Calculations on In3PAs2 (P3m1) (P3m1 order with 17% unlike pairs) with r²SCAN+D3(BJ) (remark: doubtful: it includes the strain energy of another functional's geometry) yield a relative energy vs. P63mc ordering of -0.129 meV per atom.
With DFT (PBE), we obtain for ZrSiC2 (P3m1) (P3m1-type order, 12% pairs of dissimilar atoms) a relative energy vs. P63mc ordering of -94.04 meV per atom.